DFT (r2SCAN) run on orthorhombic In₅Mg₃Ba₂ in No. 72 finished: unscreened plasma frequency = 3.08 eV, √⟨v_F²⟩ = 5.57 ×10⁵ m/s, ρ_0 × λ = 31.0 ×10⁻¹⁶ Ω m², ω_p,min = 2.95 eV, largest principal value of ω_p = 3.24 eV, resistivity scaling figure of merit ρλ for the best axis = 29.0 ×10⁻¹⁶ Ω m²
r2SCAN+rVV10 run on Rb3Sb2Br9 in P-3m1 finished: m* of holes parallel to the (001) plane = 2.1 mₑ, effective hole mass along the crystallographic c axis = 0.39 mₑ
r2SCAN+rVV10 run on monoclinic IrLa₆Se₅ in No. 12 finished: net magnetic moment μ = 0.1 μ_B/atom
r2SCAN+rVV10 run on Na3Ac2USe6 in C2/m finished: effective valence band density of states (300 K) = 1.1e+20 cm⁻³, energy separation to the next valence band of the same spin = 0.12 eV, energy separation between the spin-up and spin-down valence-band maxima = 2.23 eV
r2SCAN+rVV10 shifted to the HSE06 gap run on C12H26Cl2N2O2 in P-1 finished: photon energy at which the direct absorption coefficient reaches 1 μm⁻¹ = 7.13 eV, calculated energy difference ΔE (absorption onset minus band gap) = 0.05 eV, photon energy at which the direct absorption coefficient reaches 10 μm⁻¹ = 7.65 eV, direct absorption coefficient at 589 nm = 0.00 per μm, limiting efficiency of a 0.5-micrometre-thick solar cell based on the direct absorption spectrum = 0.0 %
r2SCAN+U shifted to the HSE06 gap run on rhombohedral PaInMn₂O₆ in No. 146 finished: photon energy at which the direct absorption coefficient reaches 1 μm⁻¹ = 3.96 eV, calculated energy difference ΔE (absorption onset minus band gap) = 0.27 eV, photon energy at which the direct absorption coefficient reaches 10 μm⁻¹ = 4.48 eV, direct absorption coefficient at 589 nm = 0.00 per μm, limiting efficiency of a 0.5-micrometre-thick solar cell based on the direct absorption spectrum = 0.1 %
DFT (r2SCAN) run on orthorhombic Np₂K₂O₇ in No. 74 finished: atomic volume = 17 A^3/atom
r2SCAN+U run on cubic VLiRb₂F₆ in No. 225 finished: μ_V = 1.55 μB